[r2SCAN molecular dynamics] pristine Si(100) in the p(2×2) buckled-dimer reconstruction after an uptake of 5.1 HBr nm⁻², recoil ejection of Br from the surface, primary knock-on atom Br in the topmost position, 1 Br–Si bond to the slab, directed along the normal toward vacuum, 1.18 nm² cell, 0 K (remark: this method missed its lab check on differences between elements' cohesive energies; from the kinematics of one elastic head-on hit from behind, so not a sputtering threshold): min. He ion impact energy for threshold recoil = 27.2 eV, min. Ne ion impact energy for threshold recoil = 7.67 eV, min. Ar ion impact energy for threshold recoil = 5.56 eV, min. Kr ion impact energy for threshold recoil = 4.94 eV, min. Xe ion impact energy for threshold recoil = 5.25 eV, lowest primary electron energy able to impart the threshold recoil = 156 keV